Calculated properties

Task: estimate the r2SCAN, of the electrons alone, at long wavelengths result for LiCaAlN2 (space group P21/c).
Answer: refractive index 2.195 and birefringence 0.078

Q: What does r2SCAN, of the electrons alone, at long wavelengths give for monoclinic RbTiF5 (space group C2/m, monoclinic)?
A: The refractive index is 1.518 and the birefringence is 0.036.

Task: estimate the r2SCAN, of the electrons alone, at long wavelengths result for orthorhombic Cs2GeCl4 (space group Fmm2, orthorhombic).
Answer: refractive index 1.838 and birefringence 0.149

Task: estimate the r2SCAN, of the electrons alone result for tetragonal InSn2I5 (space group I4/mcm, tetragonal).
Answer: refractive index 2.812 and birefringence 0.246

Q: What does r2SCAN, of the electrons alone, at long wavelengths give for hexagonal La2Si6O15 (space group P6_3/m, hexagonal)?
A: The refractive index is 1.654 and the birefringence is 0.012.

Q: What does r2SCAN, of the electrons alone, at long wavelengths give for tetragonal BaNd2ZnO5 (space group I4/mcm, tetragonal)?
A: The refractive index is 2.108 and the birefringence is 0.021.

Task: estimate the r2SCAN, of the electrons alone, at long wavelengths result for monoclinic ZnWO4 (space group P2/c, monoclinic).
Answer: refractive index 2.215 and birefringence 0.160
Measurements on it find a refractive index of 2.19 (single crystal, at 633 nm).

Q: What does r2SCAN, of the electrons alone, at long wavelengths give for monoclinic Na3Sc(BO3)2 (space group P2_1/c, monoclinic)?
A: The refractive index is 1.696 and the birefringence is 0.102.

Q: What does r2SCAN, of the electrons alone give for NaAgBr2 (space group P4/mmm)?
A: The refractive index is 1.988 and the birefringence is 0.003.

Task: estimate the r2SCAN, of the electrons alone, at long wavelengths result for rhombohedral NaVO3 (space group R3m, rhombohedral).
Answer: refractive index 2.269 and birefringence 0.343
In the lab, NaVO3 (β, metamunirite, Pnma) shows a refractive index of 1.78 (at 589 nm, least principal value).

Task: estimate the r2SCAN, of the electrons alone, at long wavelengths result for monoclinic RbBiSbF7 (space group P2_1, monoclinic).
Answer: refractive index 1.590 and birefringence 0.033

Q: What does r2SCAN, of the electrons alone, at long wavelengths give for LaP3O9 (space group P21/c)?
A: The refractive index is 1.632 and the birefringence is 0.054.
Measurements on LaP3O9 (amorphous) find a refractive index of 1.6 (at 546.06 nm, melt-quenched glass).

Task: estimate the r2SCAN, of the electrons alone, at long wavelengths result for farringtonite (Mg3(PO4)2).
Answer: refractive index 1.546 and birefringence 0.015
In the lab, it shows a refractive index of 1.559 (farringtonite, at 589 nm, greatest principal value, natural mineral).

Q: What does r2SCAN, of the electrons alone, at long wavelengths give for galena (PbS) (space group Fm-3m, cubic)?
A: The refractive index is 3.737 and the birefringence is 0.000.
When it is measured, the refractive index is 3.9 (at 589 nm).

Task: estimate the r2SCAN, of the electrons alone, at long wavelengths result for trigonal Na2BaMgV2O8 (space group P-3, trigonal).
Answer: refractive index 1.807 and birefringence 0.027

Q: What does r2SCAN, of the electrons alone, at long wavelengths give for tetragonal HfMo2O8 (space group P4/nnc, tetragonal)?
A: The refractive index is 1.970 and the birefringence is 0.014.

Q: What does r2SCAN, of the electrons alone, at long wavelengths give for Nd2Ti2O5Se2 (space group C2/m)?
A: The refractive index is 2.271 and the birefringence is 0.227.

Q: What does r2SCAN, of the electrons alone give for monoclinic BeGeO3 (space group Cc, monoclinic)?
A: The refractive index is 1.700 and the birefringence is 0.029.

Q: What does r2SCAN, of the electrons alone give for tetragonal KAg2As (space group I4/mmm, tetragonal)?
A: The refractive index is 2.935.

Task: estimate the r2SCAN, of the electrons alone, at long wavelengths result for monoclinic Pb(BF4)F (space group Cm, monoclinic).
Answer: refractive index 1.561 and birefringence 0.150

Q: What does PBEsol, of the electrons alone, at long wavelengths give for orthorhombic TaO(AsO4) (space group Pnma, orthorhombic)?
A: The refractive index is 2.023 and the birefringence is 0.273.

Q: What does r2SCAN, of the electrons alone, at long wavelengths give for orthorhombic CaBr2 (space group Pnma, orthorhombic)?
A: The refractive index is 1.898 and the birefringence is 0.004.

Task: estimate the r2SCAN, of the electrons alone, at long wavelengths result for tetragonal Rb5Lu3F14 (space group P4/mnc, tetragonal).
Answer: refractive index 1.426 and birefringence 0.003

Task: estimate the r2SCAN, of the electrons alone, at long wavelengths result for CeZr2O6 (space group Pca21).
Answer: refractive index 2.379 and birefringence 0.057

Q: What does r2SCAN, of the electrons alone, at long wavelengths give for tetragonal Sr4Al6WO16 (space group I-4, tetragonal)?
A: The refractive index is 1.619 and the birefringence is 0.005.

Q: What does r2SCAN, of the electrons alone, at long wavelengths give for rhombohedral CsSi4(SeH)3Se7 (space group R3, rhombohedral)?
A: The refractive index is 1.989 and the birefringence is 0.033.

Q: What does r2SCAN, of the electrons alone, at long wavelengths give for orthorhombic ReTc5Sn2As12 (space group Cmc2_1, orthorhombic)?
A: The refractive index is 4.989 and the birefringence is 0.021.

Task: estimate the r2SCAN, of the electrons alone, at long wavelengths result for K3SbS4 (space group R3c).
Answer: refractive index 1.902 and birefringence 0.018

Task: estimate the r2SCAN, of the electrons alone, at long wavelengths result for monoclinic Rb4Ta3SbO12 (space group C2, monoclinic).
Answer: refractive index 1.827 and birefringence 0.121

Task: estimate the r2SCAN, of the electrons alone result for monoclinic KNaTiO3 (space group C2/c, monoclinic).
Answer: refractive index 1.772 and birefringence 0.235

Q: What does r2SCAN, of the electrons alone give for monoclinic NaAuS2 (space group C2/m, monoclinic)?
A: The refractive index is 2.634.

Task: estimate the r2SCAN, of the electrons alone, at long wavelengths result for orthorhombic AgInTe (space group Pnma, orthorhombic).
Answer: refractive index 4.426 and birefringence 0.493